{"compound": "R3m InGaZnO4 with 11.1% of the Ga atoms replaced by P (1.4×10²¹ cm⁻³)", "system": "crystal with Ga and Zn in separate layers, periodic array of neutral dopants, at the undoped r2SCAN lattice, site symmetry m, no spin-orbit coupling", "method": "HSE06 on r²SCAN geometries", "remark": "not checked against measurements; another form is close in energy, and other methods may prefer it", "dopant scattering potential for electrons (rms matrix element times cell volume, between states 0.73 Å⁻¹ apart and 1.51 eV from the band edge) [eV Å³]": 12}
{"compound": "R3m InGaZnO4 with 11.1% of the In atoms replaced by B (1.4×10²¹ cm⁻³)", "system": "crystal with Ga and Zn in separate layers, periodic array of neutral dopants, at the undoped r2SCAN lattice, site symmetry m, no spin-orbit coupling", "method": "r2SCAN", "remark": "not checked against measurements; another form is close in energy, and other methods may prefer it", "dopant scattering potential for electrons (rms matrix element times cell volume, between states 0.73 Å⁻¹ apart and 1.51 eV from the band edge) [eV Å³]": 82}
{"compound": "anatase TiO2 (I41/amd) with Sn at 3.12% of the Ti positions and a dopant density of 9.1 × 10²⁰ /cm³", "system": "periodic array of neutral dopants, at the undoped r2SCAN lattice, no spin-orbit coupling", "method": "r2SCAN", "remark": "not checked against measurements", "dopant scattering potential for electrons (rms matrix element times cell volume, between states 0.66 Å⁻¹ apart and 0.12 eV from the band edge) [eV Å³]": 64}
{"compound": "InGaZnO4 (R3m) with Re on 11.1% of the Zn sites (1.4×10²¹ cm⁻³)", "system": "crystal with Ga and Zn in separate layers, periodic array of neutral dopants, at the undoped r2SCAN lattice, site symmetry 1, no spin-orbit coupling", "method": "HSE06 on r²SCAN geometries", "remark": "not checked against measurements; another form is close in energy, and other methods may prefer it", "dopant scattering potential for electrons (rms matrix element times cell volume, between states 0.73 Å⁻¹ apart and 1.51 eV from the band edge) [eV Å³]": 24}
{"compound": "ZnO in the P63mc structure containing 5.9×10²⁰ molybdenum impurities per cubic centimeter on 1.39% of the zinc lattice positions", "system": "periodic array of neutral dopants, at the undoped r2SCAN lattice, site symmetry 3m, no spin-orbit coupling", "method": "TASK on r²SCAN geometries", "remark": "not checked against measurements", "dopant scattering potential for electrons (rms matrix element times cell volume, between states 0.40 Å⁻¹ apart and 0.54 eV from the band edge) [eV Å³]": 41}
{"compound": "Y-doped InSb (F-43m, 4.5×10²⁰ cm⁻³, 3.12% of In sites substituted)", "system": "periodic array of neutral dopants, at the undoped r2SCAN+rVV10 lattice, no spin-orbit coupling", "method": "r2SCAN", "remark": "not checked against measurements", "dopant scattering potential for electrons (rms matrix element times cell volume, between states 0.83 Å⁻¹ apart and 0.74 eV from the band edge) [eV Å³]": 120}
{"compound": "Mn-doped SiGe (F-43m, 3.7×10²⁰ cm⁻³, 1.56% of Si sites substituted)", "system": "ordered alloy, periodic array of neutral dopants, at the undoped r2SCAN lattice, no spin-orbit coupling", "method": "LAK on r²SCAN geometries", "remark": "not checked against measurements", "dopant scattering potential for electrons (rms matrix element times cell volume, between states 0.57 Å⁻¹ apart and 0.04 eV from the band edge) [eV Å³]": 32}
{"compound": "In:MgZnO2 (Pmc2₁) at [In] = 6.6×10²⁰ cm⁻³, i.e. 3.12% of the Zn sites", "system": "ordered alloy, periodic array of neutral dopants, at the undoped r2SCAN lattice, no spin-orbit coupling", "method": "r2SCAN", "remark": "not checked against measurements", "dopant scattering potential for electrons (rms matrix element times cell volume, between states 0.56 Å⁻¹ apart and 0.78 eV from the band edge) [eV Å³]": 220}